First-principles data

The point defect Mg_Ni in fcc nickel was studied in DFT-PBEsol, where its local moment on the solute equals 0.0 μB and its change in the total moment from the defect equals -2.0 μB.